{"compound": "ordered Al1.5Ga0.5O3", "space_group": "R-3", "system": "neutral missing Al atom (site 1 of 2), 40-atom cell, from the pure elements", "method": "r²SCAN+rVV10", "remark": "doubtful: it includes the strain energy of another functional's geometry", "formation energy [eV]": 13.45}
{"compound": "MgY", "space_group": "P-6m2", "system": "neutral interstitial C, 24-atom cell, Mg-rich", "method": "PBEsol", "remark": "doubtful: the cells may differ in a second way, such as a distortion that only some of them made, so their differences needn't come from the stated change", "formation energy [eV]": -0.54}
{"compound": "NaBi3", "space_group": "P63/mmc", "system": "neutral missing Na atom, 24-atom cell, Bi-rich", "method": "PET-OMat-S (machine-learned potential)", "remark": "doubtful: it relaxed to a cell whose proportions differ from the given one's by over 8%", "formation energy [eV]": 0.51}
{"compound": "SnGeSi2O8", "space_group": "C2", "system": "neutral Ge-on-Si antisite defect, 24-atom cell, from the pure elements", "method": "PBEsol", "formation energy [eV]": 3.53}
{"compound": "AlIn3S6", "space_group": "R3", "system": "neutral H interstitial, 30-atom cell, from the pure elements", "method": "PBE+D4", "remark": "doubtful: it includes the strain energy of another functional's geometry", "formation energy [eV]": 1.11}
{"compound": "ordered In0.5Ga0.5S", "space_group": "P-6m2", "system": "neutral Ga-on-In antisite defect, 32-atom cell, from the pure elements", "method": "LDA", "remark": "doubtful: it includes the strain energy of another functional's geometry", "formation energy [eV]": -0.19}
{"compound": "Fe3Ag", "space_group": "Pm-3m", "system": "neutral Fe-on-Ag antisite defect, 32-atom cell, Fe-rich", "method": "MACE-MPA-0 (machine-learned potential)", "formation energy [eV]": 0.70}
{"compound": "Ru3IrO8", "space_group": "C2/m", "system": "neutral missing O atom (site 3 of 3), 24-atom cell, from the pure elements", "method": "PBE+rVV10L", "remark": "doubtful: it includes the strain energy of another functional's geometry", "formation energy [eV]": 3.59}
{"compound": "CoNiSi4", "space_group": "P4/mmm", "system": "neutral H interstitial, 24-atom cell, from the pure elements", "method": "PBEsol", "formation energy [eV]": 0.91}
{"compound": "GeSi2", "space_group": "P-3m1", "system": "neutral missing Ge atom, under -1.2% of biaxial strain in the (0001) plane ({111} on the underlying cubic axes), 54-atom cell, Ge-rich", "method": "PET-OMAD-S (machine-learned potential)", "formation energy [eV]": 1.95}
{"compound": "Ga4AlPAs4", "space_group": "Cm", "system": "neutral missing Ga atom (site 1 of 4), 30-atom cell, from the pure elements", "method": "PBEsol", "formation energy [eV]": 3.42}
{"compound": "tr3-CaSi2", "system": "neutral interstitial C, under -1.2% of biaxial strain in the (0001) plane, 48-atom cell, Si-rich", "method": "r²SCAN", "formation energy [eV]": 2.25}
{"compound": "In4Al3GaSe12", "space_group": "R3", "system": "neutral Ga-on-In antisite defect (site 2 of 4), 40-atom cell, from the pure elements", "method": "PET-OMat-S (machine-learned potential)", "formation energy [eV]": 0.22}
{"compound": "HfZrSn2S4Se4", "space_group": "P3m1", "system": "neutral O interstitial, 36-atom cell, from the pure elements", "method": "MACE-MPA-0 (machine-learned potential)", "remark": "doubtful: it includes the strain energy of another functional's geometry", "formation energy [eV]": -1.09}
{"compound": "Cd5S3Se2", "space_group": "R3m", "system": "neutral S vacancy (site 2 of 3), 30-atom cell, from the pure elements", "method": "PBE+D4", "remark": "doubtful: it includes the strain energy of another functional's geometry", "formation energy [eV]": 3.06}
{"compound": "ordered Ge0.75Si0.25", "space_group": "R-3m", "system": "neutral interstitial Li, 32-atom cell, Ge-rich", "method": "PBE", "formation energy [eV]": 0.31}
{"compound": "GeSi5N8", "space_group": "I-4", "system": "neutral N vacancy (next to 3 Si), 28-atom cell, from the pure elements", "method": "LDA", "remark": "doubtful: it includes the strain energy of another functional's geometry", "formation energy [eV]": 5.89}
{"compound": "HfZrSe2Te2", "space_group": "P3m1", "system": "neutral missing Hf atom, 24-atom cell, from the pure elements", "method": "PET-MAD-S 1.6 (machine-learned potential)", "remark": "doubtful: it includes the strain energy of another functional's geometry", "formation energy [eV]": 5.29}
{"compound": "GeH", "system": "neutral missing Ge atom in a sheet, 36-atom cell, Ge-rich", "method": "optB86b-vdW", "remark": "doubtful: it includes the strain energy of another functional's geometry", "formation energy [eV]": 1.30}
{"compound": "ScZrCu2", "space_group": "P4/mmm", "system": "neutral Sc vacancy, 32-atom cell, from the pure elements", "method": "PET-OMat-S (machine-learned potential)", "formation energy [eV]": 2.19}
{"compound": "HfTa2Mo2C5", "space_group": "C2/m", "system": "neutral interstitial C, 30-atom cell, from the pure elements", "method": "PET-MAD-S 1.6 (machine-learned potential)", "formation energy [eV]": 3.76}
{"compound": "ScInGa2O6", "space_group": "P-3m1", "system": "neutral Sc-on-Ga antisite defect, 30-atom cell, from the pure elements", "method": "PBE", "remark": "doubtful: it includes the strain energy of another functional's geometry", "formation energy [eV]": -3.59}
{"compound": "ZnS", "space_group": "I-4m2", "system": "neutral Zn vacancy, under -1.2% of biaxial strain in the (001) plane, 32-atom cell, S-rich", "method": "PBEsol+D3", "remark": "doubtful: it includes the strain energy of another functional's geometry", "formation energy [eV]": 2.69}
{"compound": "PbBi2Te4", "space_group": "R3m", "system": "neutral Cu interstitial, 28-atom cell, from the pure elements", "method": "rev-vdW-DF2", "formation energy [eV]": 0.63}
{"compound": "sulvanite-type Cu3TaSe4", "system": "neutral missing Cu atom, 32-atom cell, from the pure elements", "method": "PBE", "formation energy [eV]": 0.98}
{"compound": "Nb5C2N3", "space_group": "Cm", "system": "neutral interstitial C, 30-atom cell, from the pure elements", "method": "PBE", "formation energy [eV]": 1.93}
{"compound": "type-VIII clathrate Si", "system": "neutral vacancy (site 4 of 4), 46-atom cell, from the pure elements", "method": "SCC-DFTB (tight binding)", "formation energy [eV]": 3.87}
{"compound": "LuScNi2Sb2", "space_group": "R3m", "system": "neutral missing Ni atom (next to 3 Lu, 4 Sb and 1 Sc), 24-atom cell, from the pure elements", "method": "PBEsol", "formation energy [eV]": 0.93}
{"compound": "ferroelectric LiTaO3", "system": "neutral missing O atom, 40-atom cell, from the pure elements", "method": "PBE", "formation energy [eV]": 6.38}
{"compound": "Ge3Si11", "space_group": "Cm", "system": "neutral Si vacancy (site 9 of 11), 56-atom cell, Ge-rich", "method": "RPBE", "remark": "doubtful: it includes the strain energy of another functional's geometry", "formation energy [eV]": 2.90}
{"compound": "ordered WS1.75Se0.25", "space_group": "P3m1", "system": "neutral missing S atom (site 1 of 7), 48-atom cell, from the pure elements", "method": "PET-OMat-S+D3(BJ) (machine-learned potential)", "formation energy [eV]": 3.60}
{"compound": "Sr2Ni2SiGe", "space_group": "Pmm2", "system": "neutral Ge vacancy, 24-atom cell, from the pure elements", "method": "SevenNet-0 (machine-learned potential)", "formation energy [eV]": 2.00}